HSE06 run on Au₂Pd₂Ni₃La₂ (Fmm2, No. 42) (remark: doubtful: the cell and its end members may not have kept one structure) finished: energy relative to the composition-weighted average of La₂Ni₃Pd₄ and La₂Ni₃Au₄ in their Fmmm forms = -23.51 meV atom⁻¹